Calculated properties

DFT-r2SCAN gives B2 Ca3 Ni7 (R-3m) a logarithmic mean energy of the phonons that couple in r2SCAN of 23.4 meV and a product of λ and the phonons' mean square energy in r2SCAN of 145 meV².